Simulation summary

Q: What does HSE06 on r²SCAN geometries give for an In atom (bonded to 5 O at 2.05 to 2.28 Å) in amorphous mixed oxide of indium, gallium and zinc in the atomic proportions 5:1:3 (defect-free quenched configuration #3) (remark: such values missed their lab check, which had only other elements; a learned potential made the glass)?
A: The ¹¹⁵In quadrupolar coupling constant C_Q is -91 MHz.

Task: estimate the RPBE//r²SCAN+rVV10 result for the reaction In (adatom) + Ge (top layer) → In (top layer) + Ge (adatom) (an adatom's exchange into the top layer) on adsorbate-free Ge-terminated Si(001) surface with 2×1 periodicity (slab model with a 2.36 nm² lateral cell) (remark: not checked against measurements; its electronic state is in doubt).
Answer: activation energy E_a 1.40 eV and reverse activation barrier E_a(rev) 0.37 eV